Calculated properties

## WMoO4 in Cmmm
PW91 results
density of states at the Fermi level: 0.301 states/eV per atom